Antimony incorporated on the gallium sublattice in wurtzite gallium mononitride (net spin 1 μB at charge +1 and 0 μB at charge 0) was studied in DD-r²SCAN, where its mass-weighted displacement ΔQ between the charge states (+1/0) equals 4.11 amu^½ Å and its largest displacement of an atom between the charge states (+1/0) equals 0.68 Å.
Within HSE06, S on O's site in monoclinic HfO2 (P21/c) (on the O site with 3 Hf neighbours at a mean 2.08 Å, net spin 0 μB at charge +4 and 1 μB at charge +3, in a metastable form at charge +3) (remark: it has rearranged away from the named sites; the same atoms are lower as another defect; one charge is never the lowest (negative U)) is found to have a mass-weighted displacement ΔQ between the charge states (+4/+3) of 5.35 amu^½ Å and a largest displacement of an atom between the charge states (+4/+3) of 0.58 Å.
Within r²SCAN, a vacancy of Si in α-quartz SiO2 (P3221) (net spin 0 μB at charge 0 and 1 μB at charge -1, in a metastable form at charge -1) (remark: one charge is never the lowest (negative U)) is found to have a mass-weighted displacement ΔQ between the charge states (0/-1) of 7.43 amu^½ Å and a largest displacement of an atom between the charge states (0/-1) of 1.25 Å.
A complex of the oxygen vacancy and the hydrogen interstitial in β-gallium sesquioxide (on the O site with 3 Ga neighbours at a mean 1.91 Å, net spin 1 μB at charge +2 and 0 μB at charge +1, in a metastable form at charge +2) was studied in DD-r²SCAN (remark: one charge is never the lowest (negative U); the pair isn't bound at some charges), where its mass-weighted displacement ΔQ between the charge states (+2/+1) equals 2.76 amu^½ Å and its largest displacement of an atom between the charge states (+2/+1) equals 0.26 Å.
Osmium incorporated on the gallium sublattice in indium gallium zinc oxide (P2/m, No. 10) (with its cations ordered, net spin 1 μB at charge +2 and 0 μB at charge +1) was studied in r²SCAN (remark: the spin is unsure), where its mass-weighted displacement ΔQ between the charge states (+2/+1) equals 2.10 amu^½ Å and its largest displacement of an atom between the charge states (+2/+1) equals 0.10 Å.
A complex of the hydrogen interstitial and the oxygen interstitial in beta-trisilicon tetranitride (P63/m, No. 176) (net spin 1 μB at charge 0 and 0 μB at charge -1, in a metastable form at charge 0) was studied in DD-r²SCAN (remark: one charge is never the lowest (negative U)), where its mass-weighted displacement ΔQ between the charge states (0/-1) equals 2.95 amu^½ Å and its largest displacement of an atom between the charge states (0/-1) equals 0.44 Å.
Mercury incorporated on the silicon sublattice in 4H-carborundum (P63mc, No. 186) (on the hexagonal site of Si, net spin 3 μB at charge +1 and 2 μB at charge 0) was studied in HSE06, where its mass-weighted displacement ΔQ between the charge states (+1/0) equals 1.10 amu^½ Å and its largest displacement of an atom between the charge states (+1/0) equals 0.06 Å.
Within HSE06, an O vacancy near the Al2O3/4H-SiC(0001) interface (3.4 Å into the amorphous Al2O3 from interface 1, the Si face, (0001), of 4H-SiC against Al2O3, at a site bonded to 3 Al) (remark: one site in one model; includes a wider rearrangement of the stack; not converged with the cell's size; a lower structure may be missing; this method missed its lab check; includes rebonding) is found to have a mass-weighted displacement ΔQ between the charge states (+2/0) of 22.8 amu^½ Å.
Molybdenum on a lattice site in elemental silicon-I (net spin 2 μB at charge 0 and 1 μB at charge -1) was studied in HSE06, where its mass-weighted displacement ΔQ between the charge states (0/-1) equals 0.66 amu^½ Å and its largest displacement of an atom between the charge states (0/-1) equals 0.04 Å.
Cobalt incorporated on the hafnium sublattice in hafnium zirconate (Pc, No. 7) (net spin 4 μB at charge +1 and 5 μB at charge 0, in a metastable form at charge +1) was studied in HISS (remark: the same atoms are lower as another defect; may be a broken-symmetry spin state), where its mass-weighted displacement ΔQ between the charge states (+1/0) equals 3.39 amu^½ Å and its largest displacement of an atom between the charge states (+1/0) equals 0.17 Å.
oxygen interstitial close to the amorphous SiO2/amorphous InGaZnO4 interface (3.0 Å into the amorphous InGaZnO4 from interface 2, bonded to 1 In + 1 O at charge +1, bonded to 3 In at charge -2) was studied in HSE06 (remark: one site in one model; the glass itself may hold the carrier; includes a wider rearrangement of the stack; not converged with the cell's size; its depth differs with its charge; this method missed its lab check; includes rebonding), where its mass-weighted displacement ΔQ between the charge states (0/-2) equals 27.4 amu^½ Å.
hydrogen interstitial near the interface between monoclinic HfO2(001) and amorphous SiO2 (3.2 Å into the amorphous SiO2 from interface 2, bonded to 1 O at charge +1, bonded to 1 Si at charge -1) was studied in HSE06 (remark: one site in one model; one charge is only metastable; its depth differs with its charge; this method missed its lab check; includes rebonding), where its mass-weighted displacement ΔQ between the charge states (+1/0) equals 5.2 amu^½ Å.
Within HISS, manganese incorporated on the zinc sublattice in wurtzite zinc monoxide (P63mc, No. 186) (net spin 4 μB at charge +1 and 5 μB at charge 0) is found to have a mass-weighted displacement ΔQ between the charge states (+1/0) of 1.71 amu^½ Å and a largest displacement of an atom between the charge states (+1/0) of 0.24 Å.